Calculated properties

When a (001) slab of Ir-Ni compound IrNi$_{2}$ in I4/mmm, tetragonal (20.6-Å-thick slab) is calculated with HSE12, the work function Φ is 4.75 eV.